Computed values

| crystal | symmetry | system | functional | lowest zone-centre optic mode frequency (negative when imaginary) [1/cm] |
|---|---|---|---|---|
| PdIn2 | Fm-3m | - | DFT (LDA) | 135.2 |
| BHg2KS2Se2 | Pmn2_1, #31 | - | DFT-PBEsol | 19.05 |
| BiNaTe2Zr2 | R-3m, #166 | under an applied pressure of 4.5 GPa | DFT-HSE06 | 81.34 |
| IrNiZnZr | F-43m, #216 | lattice fixed to that of MgZrIrNi | DFT-r2SCAN | 117.5 |